Computed values

Cs2Ag2PdTe3 (P2_1/m, monoclinic), (001) slab | RPBE | DFT-RPBE adsorption energy Ead of molecularly adsorbed O2: -0.37 eV
K2Ag2PdTe3 (P4/nmm), (001) surface | RPBE | DFT-RPBE adsorption energy Ead of molecularly adsorbed O2: -0.46 eV
CoPdPt (R-3m, rhombohedral), (0001) slab | RPBE | DFT-RPBE adsorption energy Ead of molecularly adsorbed O2: -0.26 eV
K2MgAu9 (Pmm2, orthorhombic), (001) slab | RPBE | DFT-RPBE adsorption energy Ead of molecularly adsorbed O2: -0.82 eV